amorphous ternary oxide containing indium and gallium in a mole ratio of 1 to 1, In atom (bonded to 5 O; 3.69 Å from the defect) at interstitial H (charge -1; as H on metal; nearest metals Ga at 1.8 Å, In at 1.9 Å, In at 3.0 Å, In at 3.6 Å and In at 3.7 Å)
functional: r²SCAN
remark: not checked against measurements; a learned potential made the glass; usually not the lowest form at this charge; includes a lasting rearrangement of the glass; without the cell's charged background, about 0.2 eV higher per unit of positive charge; with the core hole its sign may differ
initial-state In 1s binding-energy shift (relative to its element's mean in the defect-free film): 0.06 eV
initial-state In 1s binding-energy shift (relative to the same atom without the defect): -0.02 eV

amorphous ternary oxide containing indium and gallium in a mole ratio of 3 to 1, In atom (neighbours O at 2.12, 2.15, 2.21, 2.34, 2.48 and 2.61 Å; H at 1.87 Å; nearest metal In at 3.28 Å; 1.87 Å from the defect) at an O vacancy holding two H (charge 0; as two H on metals; the missing O was bonded to 3 In and 1 Ga; nearest metals In at 2.1 Å, Ga at 2.2 Å, In at 2.3 Å, In at 2.4 Å and In at 3.3 Å)
functional: r²SCAN
remark: not checked against measurements; a learned potential made the glass; with the core hole its sign may differ
initial-state In 1s binding-energy shift (relative to its element's mean in the defect-free film): 0.16 eV
initial-state In 1s binding-energy shift (relative to the same atom without the defect): 0.20 eV

a-In–Ga–Zn–O with cation ratio In:Ga:Zn = 2:1:2, In atom (bonded to 6 O; 3.95 Å from the defect) at an O vacancy holding one H (charge +1; as H on metal; the missing O was bonded to 1 In and 3 Zn; nearest metals Zn at 1.9 Å, Zn at 2.3 Å, Zn at 2.5 Å, In at 2.8 Å and Zn at 3.8 Å)
functional: r²SCAN
remark: not checked against measurements; a learned potential made the glass; without the cell's charged background, about 0.2 eV higher per unit of positive charge; with the core hole its sign may differ
initial-state In 1s binding-energy shift (relative to its element's mean in the defect-free film): -0.62 eV
initial-state In 1s binding-energy shift (relative to the same atom without the defect): -0.07 eV

amorphous In-Ga-Zn oxide (In:Ga:Zn = 3:1:2), In atom (bonded to 6 O; 3.75 Å from the defect) at interstitial H (charge -1; as H on metal; nearest metals Zn at 1.7 Å, In at 1.9 Å, In at 2.2 Å, In at 2.8 Å and In at 3.2 Å)
functional: r²SCAN
remark: not checked against measurements; a learned potential made the glass; usually not the lowest form at this charge; without the cell's charged background, about 0.2 eV higher per unit of positive charge; with the core hole its sign may differ
initial-state In 1s binding-energy shift (relative to its element's mean in the defect-free film): 0.08 eV
initial-state In 1s binding-energy shift (relative to the same atom without the defect): 0.01 eV

a-In–Ga–Zn–O with cation ratio In:Ga:Zn = 10:1:1, In atom (bonded to 5 O; 3.79 Å from the defect) at an O vacancy with one H 2.1 Å away (charge -1; as H on metal; the missing O was bonded to 3 In and 1 Zn; the metals nearest to the vacant site are In at 1.6 Å, In at 1.8 Å, Zn at 2.4 Å, In at 2.8 Å and In at 3.5 Å)
functional: r²SCAN
remark: not checked against measurements; a learned potential made the glass; it may ionize in a larger cell; metals trap two of the electrons, and in HSE06 such forms are almost never as stable as charge +1; without the cell's charged background, about 0.2 eV higher per unit of positive charge; with the core hole its sign may differ
initial-state In 1s binding-energy shift (relative to its element's mean in the defect-free film): -0.20 eV
initial-state In 1s binding-energy shift (relative to the same atom without the defect): 0.02 eV

amorphous ternary oxide containing indium and zinc in a mole ratio of 1 to 1, In atom (neighbours O at 2.11, 2.12, 2.15 and 2.15 Å; H at 1.88 Å; nearest metal In at 3.19 Å; 1.88 Å from the defect) at interstitial H (charge -1; as H on metal; nearest metals In at 1.9 Å, In at 2.0 Å, In at 2.6 Å, In at 3.2 Å and In at 3.5 Å)
functional: r²SCAN
remark: not checked against measurements; a learned potential made the glass; usually not the lowest form at this charge; without the cell's charged background, about 0.2 eV higher per unit of positive charge; with the core hole its sign may differ
initial-state In 1s binding-energy shift (relative to its element's mean in the defect-free film): 0.05 eV
initial-state In 1s binding-energy shift (relative to the same atom without the defect): -0.36 eV

amorphous In-Zn oxide (In:Zn = 1:5), In atom (bonded to 5 O; 3.64 Å from the defect) at an O vacancy (charge 0; the missing O was bonded to 1 In and 3 Zn; nearest metals Zn at 1.7 Å, Zn at 1.7 Å, Zn at 1.7 Å, In at 2.5 Å and In at 3.4 Å)
functional: r²SCAN
remark: not checked against measurements; a learned potential made the glass; with the core hole its sign may differ
initial-state In 1s binding-energy shift (relative to its element's mean in the defect-free film): 0.03 eV
initial-state In 1s binding-energy shift (relative to the same atom without the defect): 0.05 eV

amorphous In-Zn oxide (In:Zn = 1:2), In atom (bonded to 5 O; to 4 O without the defect; 3.46 Å from the defect) at interstitial H (charge +1; as a hydroxyl; nearest metals Zn at 2.3 Å, Zn at 2.4 Å, Zn at 2.5 Å, In at 2.6 Å and Zn at 2.7 Å)
functional: r²SCAN
remark: not checked against measurements; a learned potential made the glass; includes a lasting rearrangement of the glass; without the cell's charged background, about 0.2 eV higher per unit of positive charge; with the core hole its sign may differ
initial-state In 1s binding-energy shift (relative to its element's mean in the defect-free film): 0.03 eV
initial-state In 1s binding-energy shift (relative to the same atom without the defect): -0.13 eV

amorphous In-Zn oxide (In:Zn = 5:1), In atom (bonded to 5 O; 2.51 Å from the defect) at interstitial H (charge -1; as a hydroxyl; nearest metals In at 2.5 Å, In at 2.6 Å, In at 2.6 Å, In at 2.8 Å and In at 2.9 Å)
functional: r²SCAN
remark: not checked against measurements; a learned potential made the glass; it may ionize in a larger cell; metals trap two of the electrons, and in HSE06 such forms are almost never as stable as charge +1; without the cell's charged background, about 0.2 eV higher per unit of positive charge; with the core hole its sign may differ
initial-state In 1s binding-energy shift (relative to its element's mean in the defect-free film): 0.18 eV
initial-state In 1s binding-energy shift (relative to the same atom without the defect): -0.18 eV

amorphous In-Ga oxide (In:Ga = 1:2), In atom (bonded to 5 O; 3.28 Å from the defect) at an O vacancy holding two H (charge +2; as one H on metal and a hydroxyl; the missing O was bonded to 2 Ga; nearest metals Ga at 1.8 Å, Ga at 2.0 Å, Ga at 2.7 Å, In at 3.3 Å and In at 3.5 Å)
functional: r²SCAN
remark: not checked against measurements; a learned potential made the glass; without the cell's charged background, about 0.2 eV higher per unit of positive charge; with the core hole its sign may differ
initial-state In 1s binding-energy shift (relative to its element's mean in the defect-free film): 0.37 eV
initial-state In 1s binding-energy shift (relative to the same atom without the defect): -0.04 eV

amorphous In-Zn oxide (In:Zn = 1:3), In atom (bonded to 6 O; 3.46 Å from the defect) at interstitial H (charge -1; as H on metal; nearest metals Zn at 1.6 Å, Zn at 1.7 Å, Zn at 2.0 Å, Zn at 2.6 Å and Zn at 3.4 Å)
functional: r²SCAN
remark: not checked against measurements; a learned potential made the glass; usually not the lowest form at this charge; without the cell's charged background, about 0.2 eV higher per unit of positive charge; with the core hole its sign may differ
initial-state In 1s binding-energy shift (relative to its element's mean in the defect-free film): -0.01 eV
initial-state In 1s binding-energy shift (relative to the same atom without the defect): -0.17 eV

amorphous form of InGaZnO4, In atom (with a share of the trapped electrons; neighbours O at 2.10, 2.17, 2.21 and 2.33 Å; H at 1.93 Å; nearest metal In at 2.98 Å; 1.68 Å from the defect) at an O vacancy holding one H (charge -1; as H on metal; the missing O was bonded to 3 In; nearest metals In at 1.7 Å, In at 1.8 Å, In at 2.2 Å, Zn at 3.1 Å and In at 3.2 Å)
functional: r²SCAN
remark: not checked against measurements; a learned potential made the glass; it may ionize in a larger cell; metals trap two of the electrons, and in HSE06 such forms are almost never as stable as charge +1; without the cell's charged background, about 0.2 eV higher per unit of positive charge; with the core hole its sign may differ
initial-state In 1s binding-energy shift (relative to its element's mean in the defect-free film): 0.00 eV
initial-state In 1s binding-energy shift (relative to the same atom without the defect): 0.15 eV

a-In–Ga–Zn–O with cation ratio In:Ga:Zn = 1:2:1, In atom (bonded to 6 O; 3.84 Å from the defect) at an O vacancy with one H 3.9 Å away (charge -1; as H on metal; the missing O was bonded to 1 In, 2 Ga and 1 Zn; the metals nearest to the vacant site are Ga at 1.8 Å, In at 2.0 Å, In at 2.2 Å, Zn at 2.5 Å and In at 3.2 Å)
functional: r²SCAN
remark: not checked against measurements; a learned potential made the glass; the structure isn't a minimum in HSE06; metals trap two of the electrons, and in HSE06 such forms are almost never as stable as charge +1; without the cell's charged background, about 0.2 eV higher per unit of positive charge; with the core hole its sign may differ
initial-state In 1s binding-energy shift (relative to its element's mean in the defect-free film): -0.44 eV
initial-state In 1s binding-energy shift (relative to the same atom without the defect): 0.02 eV

amorphous In-Ga-Zn oxide (In:Ga:Zn = 5:1:6), In atom (bonded to 6 O; 3.24 Å from the defect) at interstitial H (charge -1; as a hydroxyl; nearest metals Zn at 2.3 Å, In at 2.5 Å, Ga at 2.8 Å, In at 3.0 Å and Zn at 3.2 Å)
functional: r²SCAN
remark: not checked against measurements; a learned potential made the glass; it may ionize in a larger cell; metals trap two of the electrons, and in HSE06 such forms are almost never as stable as charge +1; includes a lasting rearrangement of the glass; without the cell's charged background, about 0.2 eV higher per unit of positive charge; with the core hole its sign may differ
initial-state In 1s binding-energy shift (relative to its element's mean in the defect-free film): -0.47 eV
initial-state In 1s binding-energy shift (relative to the same atom without the defect): -0.13 eV

a-In–Ga–Zn–O with cation ratio In:Ga:Zn = 2:3:1, In atom (bonded to 5 O; 3.95 Å from the defect) at an O vacancy holding one H (charge +1; as H on metal; the missing O was bonded to 1 In and 2 Ga; nearest metals Ga at 1.8 Å, In at 2.2 Å, Ga at 2.5 Å, Ga at 3.4 Å and Ga at 3.8 Å)
functional: r²SCAN
remark: not checked against measurements; a learned potential made the glass; without the cell's charged background, about 0.2 eV higher per unit of positive charge; with the core hole its sign may differ
initial-state In 1s binding-energy shift (relative to its element's mean in the defect-free film): -0.11 eV
initial-state In 1s binding-energy shift (relative to the same atom without the defect): -0.10 eV

a-In–Ga–Zn–O with cation ratio In:Ga:Zn = 4:1:1, In atom (bonded to 4 O; to 5 O without the defect; 2.02 Å from the defect) at an O vacancy (charge 0; the missing O was bonded to 4 In; nearest metals In at 1.6 Å, In at 1.9 Å, In at 2.0 Å, In at 2.7 Å and In at 3.6 Å)
functional: r²SCAN
remark: not checked against measurements; a learned potential made the glass; with the core hole its sign may differ
initial-state In 1s binding-energy shift (relative to its element's mean in the defect-free film): 0.72 eV
initial-state In 1s binding-energy shift (relative to the same atom without the defect): 0.52 eV

amorphous In-Ga-Zn oxide (In:Ga:Zn = 2:1:3), In atom (bonded to 5 O; to 6 O without the defect; 2.33 Å from the defect) at an O vacancy holding one H (charge -1; as H on metal; the missing O was bonded to 1 In, 1 Ga and 1 Zn; nearest metals Zn at 1.7 Å, Ga at 1.7 Å, In at 2.3 Å, In at 2.8 Å and Zn at 3.2 Å)
functional: r²SCAN
remark: not checked against measurements; a learned potential made the glass; it may ionize in a larger cell; metals trap two of the electrons, and in HSE06 such forms are almost never as stable as charge +1; without the cell's charged background, about 0.2 eV higher per unit of positive charge; with the core hole its sign may differ
initial-state In 1s binding-energy shift (relative to its element's mean in the defect-free film): 0.48 eV
initial-state In 1s binding-energy shift (relative to the same atom without the defect): 0.41 eV

amorphous In-Ga oxide (In:Ga = 2:1), In atom (bonded to 6 O; 3.88 Å from the defect) at interstitial H (charge -1; as a hydroxyl; nearest metals Ga at 2.3 Å, In at 2.4 Å, In at 2.5 Å, In at 2.7 Å and In at 2.8 Å)
functional: r²SCAN
remark: not checked against measurements; a learned potential made the glass; it may ionize in a larger cell; metals trap two of the electrons, and in HSE06 such forms are almost never as stable as charge +1; without the cell's charged background, about 0.2 eV higher per unit of positive charge; with the core hole its sign may differ
initial-state In 1s binding-energy shift (relative to its element's mean in the defect-free film): -0.29 eV
initial-state In 1s binding-energy shift (relative to the same atom without the defect): 0.22 eV

a-In–Ga–Zn–O with cation ratio In:Ga:Zn = 3:2:1, In atom (bonded to 6 O; to 5 O without the defect; 3.76 Å from the defect) at interstitial H (charge -1; as a hydroxyl; nearest metals Ga at 2.4 Å, In at 2.8 Å, Zn at 2.9 Å, Zn at 3.0 Å and Ga at 3.6 Å)
functional: r²SCAN
remark: not checked against measurements; a learned potential made the glass; it may ionize in a larger cell; metals trap two of the electrons, and in HSE06 such forms are almost never as stable as charge +1; includes a lasting rearrangement of the glass; without the cell's charged background, about 0.2 eV higher per unit of positive charge; with the core hole its sign may differ
initial-state In 1s binding-energy shift (relative to its element's mean in the defect-free film): -0.30 eV
initial-state In 1s binding-energy shift (relative to the same atom without the defect): -0.07 eV

amorphous In2O3, In atom (with a share of the trapped electrons; neighbours O at 2.14, 2.17, 2.24 and 2.24 Å; nearest metal In at 3.09 Å; 1.69 Å from the defect) at an O vacancy (charge 0; the missing O was bonded to 4 In; nearest metals In at 1.7 Å, In at 2.0 Å, In at 2.3 Å, In at 2.7 Å and In at 3.4 Å)
functional: r²SCAN
remark: not checked against measurements; a learned potential made the glass; with the core hole its sign may differ
initial-state In 1s binding-energy shift (relative to its element's mean in the defect-free film): 0.50 eV
initial-state In 1s binding-energy shift (relative to the same atom without the defect): 0.25 eV

amorphous In-Ga-Zn oxide (In:Ga:Zn = 1:4:1), In atom (bonded to 6 O; 3.66 Å from the defect) at an O vacancy holding one H (charge -1; as H on metal; the missing O was bonded to 2 Ga and 1 Zn; nearest metals Ga at 1.5 Å, Ga at 1.5 Å, Zn at 2.1 Å, Zn at 3.5 Å and Zn at 3.6 Å)
functional: r²SCAN
remark: not checked against measurements; a learned potential made the glass; metals trap two of the electrons, and in HSE06 such forms are almost never as stable as charge +1; without the cell's charged background, about 0.2 eV higher per unit of positive charge; with the core hole its sign may differ
initial-state In 1s binding-energy shift (relative to its element's mean in the defect-free film): -0.37 eV
initial-state In 1s binding-energy shift (relative to the same atom without the defect): -0.05 eV

amorphous In-Zn oxide (In:Zn = 2:1), In atom (bonded to 6 O; 2.74 Å from the defect) at an O vacancy holding two H (charge +2; as one H on metal and a hydroxyl; the missing O was bonded to 2 In and 2 Zn; nearest metals Zn at 2.2 Å, In at 2.2 Å, Zn at 2.3 Å, In at 2.6 Å and In at 2.9 Å)
functional: r²SCAN
remark: not checked against measurements; a learned potential made the glass; includes a lasting rearrangement of the glass; without the cell's charged background, about 0.2 eV higher per unit of positive charge; with the core hole its sign may differ
initial-state In 1s binding-energy shift (relative to its element's mean in the defect-free film): -0.06 eV
initial-state In 1s binding-energy shift (relative to the same atom without the defect): 0.09 eV

a-In–Ga–Zn–O with cation ratio In:Ga:Zn = 1:1:4, In atom (bonded to 4 O; 3.29 Å from the defect) at interstitial H (charge -1; as H on metal; nearest metals Zn at 1.9 Å, In at 1.9 Å, Zn at 2.2 Å, Zn at 2.5 Å and Zn at 3.2 Å)
functional: r²SCAN
remark: not checked against measurements; a learned potential made the glass; usually not the lowest form at this charge; includes a lasting rearrangement of the glass; without the cell's charged background, about 0.2 eV higher per unit of positive charge; with the core hole its sign may differ
initial-state In 1s binding-energy shift (relative to its element's mean in the defect-free film): -0.37 eV
initial-state In 1s binding-energy shift (relative to the same atom without the defect): -0.42 eV

a-In–Ga–Zn–O with cation ratio In:Ga:Zn = 1:3:6, In atom (bonded to 5 O; 3.14 Å from the defect) at an O vacancy holding two H (charge +2; as one H on metal and a hydroxyl; the missing O was bonded to 3 In and 1 Zn; nearest metals In at 2.2 Å, In at 2.4 Å, Zn at 2.5 Å, In at 3.1 Å and In at 3.2 Å)
functional: r²SCAN
remark: not checked against measurements; a learned potential made the glass; without the cell's charged background, about 0.2 eV higher per unit of positive charge; with the core hole its sign may differ
initial-state In 1s binding-energy shift (relative to its element's mean in the defect-free film): -0.04 eV
initial-state In 1s binding-energy shift (relative to the same atom without the defect): 0.03 eV